At the DFT-r2SCAN level, Au2Pt7Mn3 (space group C2221) shows a magnetic moment of 1.1 μ_B/atom.
At the r2SCAN+rVV10 level, ZnIn2S4 (space group P4122) shows a magnetic moment of 0.0 μ_B/atom.
At the r2SCAN+rVV10 level, In32Sn2Bi30O (space group Pm) shows a magnetic moment of 0.0 μ_B/atom.
According to r2SCAN+rVV10, ordered GeTe0.875Se0.125 (space group R3m) has a magnetic moment of 0.0 μ_B/atom.
At the r2SCANh level, Be8CaN6 (space group P-6) shows a magnetic moment of 0.0 μ_B/atom.
According to DFT-r2SCAN, Sn3NiCo2 (space group Cmmm) has a magnetic moment of 0.0 μ_B/atom.
According to r2SCAN+rVV10, CdOHCl (space group P-3m1) has a magnetic moment of 0.0 μ_B/atom.
According to DFT-r2SCAN, HoTe2 (space group Pnnm) (remark: 4f moments left out) has a magnetic moment of 0.0 μ_B/atom.
According to DFT-r2SCAN, Mg6ScZr5N12 (space group P2/c) has a magnetic moment of 0.0 μ_B/atom.
At the DFT-r2SCAN level, Rh6Na11RbF36 (space group P3) (remark: the magnetic order is undecided) shows a magnetic moment of 0.0 μ_B/atom.
According to r2SCAN+rVV10, In2CaTe2 (space group R-3m) has a magnetic moment of 0.0 μ_B/atom.
According to r2SCAN+U, NiBaF6 (space group R-3m) has a magnetic moment of 0.0 μ_B/atom.